First-principles data

## polar orthorhombic (Pca21) ZrO2 with Sc on 6.25% of the cation sites and compensating vacancies on 1.56% of the O sites, clamped to the polar phase's (111) plane at +3% biaxial strain, in its own lowest orientation, one quasi-random Zr30Sc2O63 cell
DFT (LDA) results
remark: not checked against measurements; the best-oriented polar phase is strongly distorted
pseudocubic lattice parameter, shortest axis: 5.073 Å
pseudocubic lattice parameter b_pc, with a_pc ≤ b_pc ≤ c_pc: 5.090 Å
long-axis lattice parameter of the pseudocubic cell: 5.253 Å

## bare RuAl(110), C atom (in C10H9Co2O4; bonded to C and 2 Co, and to 2 Ru of the surface) of reacted dicobalt hexacarbonyl tert-butylacetylene (split into C10H9Co2O4 (on Al and Ru), 2 × CO (on Ru) and H (on Ru)), coverage 1.00 per nm²
PBEsol ΔSCF on r2SCAN+rVV10 geometries results
remark: not checked against measurements; other products may be lower
core-level C 1s binding-energy shift (relative to C bonded to H, C and 2 Co in gaseous CCTBA, after adding the adsorbate-free surface's work function): -1.26 eV

## clean Si(100)-p(2×2) buckled-dimer surface after addition of 3.4 HF per nm², recoil ejection of SiF from the surface, one run with SiF recoiling as a unit at an initial 8.667 eV along the outward normal, bound to the surface by 3 Si–Si bonds, its Si starting 1.51 Å below the uppermost atom, 1.18 nm² supercell at 0 K
r2SCAN molecular dynamics results
E_kin,⊥(SiF) at t = 8.8 fs: 7.69 eV
E_kin,⊥(SiF) at t = 19.3 fs: 5.38 eV
E_kin,⊥(SiF) at t = 29.8 fs: 3.65 eV
E_kin,⊥(SiF) at t = 44.8 fs: 2.62 eV
E_kin,⊥(SiF) at t = 61.3 fs: 2.06 eV
E_kin,⊥(SiF) at t = 79.3 fs: 1.52 eV

## amorphous In-Ga-Zn oxide (In:Ga:Zn = 1:3:6), O atom (bonded to 2 Ga and 1 Zn; 2.82 Å from the defect) at an O vacancy holding two H (charge 0; as two H on metals; the missing O was bonded to 1 In, 1 Ga and 1 Zn; nearest metals Ga at 2.2 Å, Zn at 2.2 Å, In at 2.3 Å, Zn at 3.3 Å and Zn at 3.5 Å)
DFT (r2SCAN) results
remark: such values missed their lab check; a learned potential made the glass
¹⁷O QCC (C_Q): 4.36 MHz
η_Q: 0.53

## bare tetragonal W2N(001), of the β-Mo2N type, reaction H2 → H* + H* (with one H going to the surface's N), 10 Pa gas pressure, 1.46 nm² cell
transition-state theory on r2SCAN+rVV10 results
remark: this method missed its lab check on barriers; the adsorbed molecule has a nearly broken bond; the product can fall back, so it assumes a further step that takes 1 s; the slab has a lower form; with estimated vibrations
lg(r_net / s⁻¹) per site, competing pathways excluded, T = 150 °C: -6.4
lg(r_net / s⁻¹) per site, competing pathways excluded, T = 250 °C: -7.2
lg(r_net / s⁻¹) per site, competing pathways excluded, T = 350 °C: -7.7
lg(r_net / s⁻¹) per site, competing pathways excluded, T = 450 °C: -8.1

## Si adatom on the Mo(110) surface with an initial Br areal density of 6.2 nm⁻², surface cell area 1.12 nm²
r2SCAN+rVV10//rev-vdW-DF2 results
remark: the same calculation in rev-vdW-DF2 missed its lab check on clean surfaces
formation energy relative to SiH4(g) and H2(g): -0.48 eV
adsorption energy difference from the bare surface (positive if weaker): 0.72 eV

## fcc Ir(111)/N-terminated NaCl-type TiN(111) (3 atomic layers)/fcc Ir(111) stack, layers given from bottom to top, coincidence supercell of 16:13:16 surface cells, strain ≤ 0.5%, close-packed directions rotated by 14° then 14° from one crystal to the next, both leads in the same orientation
DFT (r2SCAN) results
remark: an idealized interface
interface spacing between TiN and the top Ir: 1.75 Å
d_min(N-Ir) between the TiN and the top Ir: 1.97 Å
d_min(Ti-Ir) between the TiN and the top Ir: 2.79 Å

## surface reaction CH3CH(CH2)OH_ads → CH3C(CH2)OH_ads + H_ads on single-crystal Ir(111)
rev-vdW-DF2 results
C-H bond length in the transition state (breaking bond): 1.60 Å
magnitude of the TS imaginary frequency with the slab atoms held fixed: 491 cm^-1
transition-state net Bader charge of the adsorbate: 0.15 e
ZPE correction to E_a,fwd: -0.18 eV

## gaseous Hthd, name: 2,2,6,6-tetramethyl-3,5-heptanedione (enol)
ωB97X-D3(BJ) results
bond length between O and H: 1.009 Å

## neutral Cu atom interacting with a neutral W atom in vacuum, energies in the center-of-mass system, collision at zero impact parameter, lowest state found
scalar-relativistic LDA results
remark: not checked against measurements; lacks spin-orbit coupling, which matters here
r_min(E = 1 eV): 1.749 Å
r_min(E = 3 eV): 1.670 Å
r_min(E = 10 eV): 1.510 Å
r_min(E = 30 eV): 1.310 Å
r_min(E = 100 eV): 1.073 Å

## amorphous phase of In-Ga-Zn-O with 3:1:1 cation stoichiometry, O atom (bonded to 2 In and 1 Ga; 2.94 Å from the defect) at interstitial H (charge -1; as a hydroxyl; nearest metals In at 2.4 Å, In at 2.5 Å, In at 2.9 Å, Ga at 2.9 Å and Ga at 3.3 Å)
DFT (r2SCAN) results
remark: such values missed their lab check; a learned potential made the glass; metals trap two of the electrons, and in HSE06 such forms are almost never as stable as charge +1
¹⁷O QCC (C_Q): 5.26 MHz
η_Q: 0.40

## Al2O3 on (0001)-oriented Al0.25Ga0.75N, O atom (bonded to 2 Al at 1.69 to 1.74 Å with an angle of 130°; 3.0 Å from the defect's centre; 1.2 Å into the amorphous Al2O3 from the interface at the N face (000-1) of Al0.25Ga0.75N) at an O vacancy (charge +2; 3.9 Å into the amorphous Al2O3 from the interface at the N face (000-1) of Al0.25Ga0.75N) in a stack
HSE06 ΔSCF results
remark: atoms' shifts narrowly missed their lab check; one small model of the interface; the glass has partly ordered; includes a wider rearrangement of the stack; atoms move off their sites
O 1s core-level shift with respect to the mean binding energy in the interior of a-Al2O3 without the defect: -0.72 eV

## gas-phase oxidative addition Ru(PhEt) + CH3OH → RuH(CH3O)(PhEt), PhEt: ethylbenzene
PBE0-D3(BJ)//ωB97X-D3(BJ) (ωB97X-V for some structures) results
remark: the same calculation in ωB97M-V missed its lab check on transition metals' reaction enthalpies
enthalpy change from reactants to products at 298 K: -152.2 kJ mol⁻¹

## first transition state in the aqueous cleavage of the Si-O bond of Si(OH)2-O in the ring Si(OH)2O(SiH2O)3 (a cluster model of SiO2) by HF with H3O⁺, 3 further explicit waters, etchant at 1 mol/L, its parts already together, associative path; at this point: Si-F forms and 3 H transfers
ωB97M-V/SMD//B3LYP-D4 results
Si-O WBO (bond to leaving group): 0.72
IAO partial charge of the central Si: 1.92 e
q_IAO(leaving O): -1.01 e
Wiberg bond index of the forming Si–F bond: 0.24

## gas-phase dissociative electron attachment e⁻ + AsHEt → AsEt + H⁻
B2GP-PLYP-D3(BJ)//ωB97X-D3(BJ) results
remark: not checked against measurements
E_th (thermochemical, 0 K): 2.32 eV

## hydroxylated bixbyite Y2O3(111), with 3.1 bridging OH per nm², reaction O-H* + HfCl4 → O-HfCl3* + HCl (first ligand exchange), 1.94 nm² cell
transition-state theory on r2SCAN+rVV10 results
remark: this method missed its lab check on barriers; a barrierless path may exist; a lower path may exist; the products lie above the transition state; the saddle may be that of another motion
base-10 logarithm of the rate constant (s⁻¹) at 100 °C, with the adsorbed state as the initial state: -6.7
base-10 logarithm of the rate constant (s⁻¹) at 200 °C, with the adsorbed state as the initial state: -2.4
base-10 logarithm of the rate constant (s⁻¹) at 300 °C, with the adsorbed state as the initial state: 0.5
base-10 logarithm of the rate constant (s⁻¹) at 400 °C, with the adsorbed state as the initial state: 2.5

## nickel (111) surface with adsorbed CH3O, surface cell area 0.85 nm²
RPBE//rev-vdW-DF2 results
remark: not checked against measurements
average formation energy per adsorbate at a coverage of 1.2 nm⁻², relative to gas-phase CH4, H2O and H2: 1.36 eV
average formation energy per adsorbate at a coverage of 2.4 nm⁻², relative to gas-phase CH4, H2O and H2: 1.41 eV
average formation energy per adsorbate at a coverage of 4.7 nm⁻², relative to gas-phase CH4, H2O and H2: 1.46 eV
average formation energy per adsorbate at a coverage of 5.9 nm⁻², relative to gas-phase CH4, H2O and H2: 1.61 eV
average formation energy per adsorbate at a coverage of 7.1 nm⁻², relative to gas-phase CH4, H2O and H2: 1.74 eV
average formation energy per adsorbate at a coverage of 8.3 nm⁻², relative to gas-phase CH4, H2O and H2: 1.84 eV

## Sr-Au compound SrAu5 (P6/mmm, #191)
RPBE + Boltzmann transport results
remark: the same calculation in r2SCAN missed its lab check
electron-phonon resistivity at 295 K along [100]: 22.9 micro-ohm cm
ρ_ph along the c axis at 295 K: 9.33 micro-ohm cm
average electrical resistivity over crystal directions at 295 K, phonon scattering only: 15.4 micro-ohm cm

## TiPt8 (I4/mmm), r2SCAN structure
r2SCAN + Boltzmann transport with a constant relaxation time results
remark: this method missed its lab check on Hall coefficients for a constant mean free path; the mean Hall coefficient's sign depends on the scattering that is assumed
weak-field ordinary Hall coefficient at 295 K with the magnetic field along the a axis: -1.17 ×10⁻¹⁰ m³/C
normal Hall coefficient at 295 K in a weak magnetic field parallel to c (negative for n-type conduction): -1.10 ×10⁻¹⁰ m³/C
ordinary Hall coefficient R_0 in the weak-field limit at 295 K, averaged over directions (negative for electron-like carriers): -1.15 ×10⁻¹⁰ m³/C

## bare (111) face of platinum, reaction Ru(chd)(CO)3 → RuC9H8O3* (in which its Ru-C bond parts; Ru(chd)(CO)3 = tricarbonyl(1,3-cyclohexadiene)ruthenium), 1.07 nm² supercell
optB88-vdW//r2SCAN+rVV10 results
remark: r2SCAN+rVV10 missed its lab check on barriers; its electronic state is in doubt; the saddle may be that of another motion
energy of the transition state with respect to the separated reactants: -0.68 eV

## gas-phase dissociative ionization e⁻ + AlEtCl → AlEt + Cl⁺ + 2 e⁻
B2GP-PLYP-D3(BJ)//ωB97X-D3(BJ) results
remark: not checked against measurements
E_th (thermochemical, 0 K): 16.56 eV

## 4H-SiC, V_C-Si_C complex, 4H polytype, charge -1, spin 1/2, on the quasi-cubic site of C and the quasi-cubic site of C, about C1 symmetry, nucleus: C with 4 Si at 1.87 to 1.96 Å, 4.64 Å from the atom with the most spin, mean of 2 alike
DD-PBE0 on HSE06 geometries results
isotropic ¹³C hyperfine coupling constant: 53.2 MHz
¹³C anisotropic hyperfine parameter b (A∥ = a + 2b): 4.54 MHz
spin density integrated over the atom's Voronoi cell: 0.061 electrons

## amorphous Al2O3 with 7.2 OH/nm², reaction [C8H17S]* + Mo(CO)6 → [C8H17S]Mo(CO)5* + CO at a full inhibitor layer of 1-octanethiol (bound by OctSH + OH* → C8H17S* + H2O; 4.5 per nm²), 1.11 nm² supercell
HSE06-D3(BJ)//r2SCAN+rVV10 results
remark: not checked against measurements; one patch of a glass that a learned potential made; the separated products may be too high; the slab has a lower form
overall reaction energy, separated reactants to separated products: 1.68 eV

## SiH2Cl2 adsorbed on the mixed cobalt/silicon-terminated (100) face of CoSi already covered with 8.5 chlorine atoms per square nanometer, surface cell area 1.17 nm²
RPBE//rev-vdW-DF2 results
remark: the same calculation in rev-vdW-DF2 missed its lab check on clean surfaces; the surface itself rearranges; it may split as it lands; an adsorbed state may be short-lived; it binds differently on the clean surface
adsorption energy difference from the bare surface (positive if weaker): 0.88 eV

## gas-phase dissociative electron attachment e⁻ + SiI(OMe)2 → SiI(OMe) + OCH3⁻
PBE0-D3(BJ)//ωB97X-D3(BJ) results
remark: not checked against measurements
E_th (thermochemical, 0 K): 1.51 eV

## non-crystalline SiO2 carrying 4.1 Si-CH3 moieties per nm², etch step (*O)2Si(CH3)2 + HF(g) + H2O(g) → (*O)2SiF(CH3) + CH4(g) + H2O(g) (HF replacing CH3, with H2O as the proton's relay), fourfold-coordinated Si, initially 1.64/1.65 Å from its O neighbors and 1.84/1.85 Å from its C neighbors, 1.85 Å bond dissociates, 1.45 nm² simulation cell
rev-vdW-DF2//r2SCAN+rVV10 results
remark: not checked against measurements; one patch of a glass that a learned potential made; one site of one small amorphous model
ΔE_ads of the co-adsorbed reactant pair (negative if favorable): -0.95 eV
reaction energy E_rxn (separated reactants to separated products, best of the sites sampled): -2.22 eV

## freestanding HfO2 membrane with (101) faces and 8 cation layers, derived from the polar oIII polymorph (Pca2_1), polarization along c, 1 F⁻ adsorbed on the positive surface and 1 H⁺ on the negative surface per 36 Å² cell
r2SCAN+rVV10 results
remark: not checked against measurements
average bond length in cation layer 7 from the positive polar surface: 2.124 Å
average bond length in cation layer 8 from the positive polar surface: 2.065 Å

## Zn-substituted polar orthorhombic ZrO2 with Zn on 3.12% of cation sites and 1.56% of the O sites vacant to compensate it, (111) layer biaxially strained by +2%, one Zr31ZnO63 quasirandom cell, no configurational averaging
DFT (PBEsol) results
remark: not checked against measurements
calculated energy gap (counting any defect levels): 3.5 eV

## the gas-phase reaction SnF4(PMe3) → SnF4 + PMe3
a collision-limit estimate on r2SCAN-D4//PBE0-D3(BJ) results
remark: not checked against measurements
log10 k_∞ (s⁻¹), upper bound, 200 °C: 2.1
log10 k_∞ (s⁻¹), upper bound, 300 °C: 4.9
log10 k_∞ (s⁻¹), upper bound, 400 °C: 6.9

## Ag-segregated Cu(001)/TiN(001) coincidence interface, Cu-site substitutional solute 0.9 Å off the interface plane, 1 solute per 0.83 nm², 13:9 surface-cell ratio, 33.7° in-plane rotation, TiN under 1.5% and 1.5% strain
DFT (r2SCAN) results
remark: not checked against measurements; an idealized interface, with no sites tried inside the TiN
solute binding energy relative to a substitutional site in bulk Cu, negative if bound: -0.20 eV

## titanium silicide (TiSi2) (Cmcm, #63), Ti_i defect
r2SCAN + transition-state theory with r2SCAN vibrations results
remark: this method missed its lab check on diffusion in compounds; its lowest form is Ti on Si's site plus Si interstitial; a lower path may exist; uses lower magnetic states in which it wasn't relaxed
log₁₀ of the defect's own diffusivity parallel to a (cm²/s, not multiplied by defect concentration) at 300 °C: -13.1

## InGaZnO4 with an amorphous structure, O atom (of those within 4 Å) whose 1s level changes most at an O vacancy (charge +2)
r2SCAN with a full core hole results
remark: such values missed their lab check; a learned potential made the glass; some sites include a lasting rearrangement of the glass
E_onset(defect) − E_onset(defect-free) for the O K edge of the same atom, averaged over the 3 sites bound to 2 Ga and 2 Zn: -0.25 eV
E_onset(defect) − E_onset(defect-free) for the O K edge of the same atom, averaged over the 4 sites bound to 2 In and 1 Ga: -0.39 eV
shift of the onset of the O K-edge absorption (relative to the same atom without the defect, mean over the 9 sites where it's bonded to 2 In, 1 Ga and 1 Zn): 0.04 eV
E_onset(defect) − E_onset(defect-free) for the O K edge of the same atom, averaged over the 6 sites bound to 3 In and 1 Ga: 0.02 eV
E_onset(defect) − E_onset(defect-free) for the O K edge of the same atom, averaged over the 4 sites bound to 3 In and 1 Zn: -0.26 eV
E_onset(defect) − E_onset(defect-free) for the O K edge of the same atom, averaged over the 6 sites bound to 1 In and 2 Ga: 0.17 eV